At the LDA level, HfZrTaN3 in #15 shows a near-Fermi-level density of states (DOS, window half-width ≈ 0.4 eV) of 0.341 states/eV per atom.
At the PBEsol level, CrMoNi10 in #139 shows a near-Fermi-level density of states (DOS, window half-width ≈ 0.4 eV) of 1.395 states/eV per atom, a spin polarisation near the Fermi level of -37.08 %, a polycrystalline shear modulus in the Voigt-Reuss-Hill approximation of 105.9 GPa, an isotropic Young's modulus in the Voigt–Reuss–Hill (VRH) scheme of 276.8 GPa, a Γ-point frequency of the computational cell's topmost phonon branch of 295.5 cm⁻¹ and a maximum site-projected spin moment of 0.657 μB.
At the LDA level, RuTi2 in #139 shows a near-Fermi-level density of states (DOS, window half-width ≈ 0.4 eV) of 1.038 states/eV per atom.
According to HSE06, VGe3S8 in Immm (remark: not the ground state; doubtful) has a near-Fermi-level density of states (DOS, window half-width ≈ 0.4 eV) of 0.182 states/eV per atom.
According to MS2, Ca3W2N6 in I4/mmm (-3.6% biaxial strain in the (001) plane, other dimensions held) has a near-Fermi-level density of states (DOS, window half-width ≈ 0.4 eV) of 0.091 states/eV per atom.
At the HSE06 level, MoRh2Si in P4/mmm shows a near-Fermi-level density of states (DOS, window half-width ≈ 0.4 eV) of 0.438 states/eV per atom and a Γ-point frequency of the computational cell's topmost phonon branch of 401.7 cm⁻¹.
At the LDA level, Ti3AlN in #127 (lattice fixed to that of Ti3GaN) shows a near-Fermi-level density of states (DOS, window half-width ≈ 0.4 eV) of 0.817 states/eV per atom.
At the WC level, CoNi2MgC in #123 shows a near-Fermi-level density of states (DOS, window half-width ≈ 0.4 eV) of 0.653 states/eV per atom.
At the r2SCAN level, NaO3 in #44 shows a near-Fermi-level density of states (DOS, window half-width ≈ 0.4 eV) of 0.378 states/eV per atom and a Γ-point frequency of the computational cell's topmost phonon branch of 1095 cm⁻¹.
At the AM05 level, MnRhPtAu in Pmmm shows a near-Fermi-level density of states (DOS, window half-width ≈ 0.4 eV) of 0.999 states/eV per atom and a maximum site-projected spin moment of 3.690 μB.
According to PBEsol, Cd2Pd3Si in R-3m has a near-Fermi-level density of states (DOS, window half-width ≈ 0.4 eV) of 0.289 states/eV per atom and a Γ-point frequency of the computational cell's topmost phonon branch of 419.1 cm⁻¹.
At the HISS level, Ba2Pt3 in #164 shows a near-Fermi-level density of states (DOS, window half-width ≈ 0.4 eV) of 0.522 states/eV per atom, a polycrystalline shear modulus in the Voigt-Reuss-Hill approximation of 16.39 GPa, an isotropic Young's modulus in the Voigt–Reuss–Hill (VRH) scheme of 42.33 GPa, a C11 of 140.2 GPa, a C12 of 39.86 GPa and a C13 of 2.89 GPa.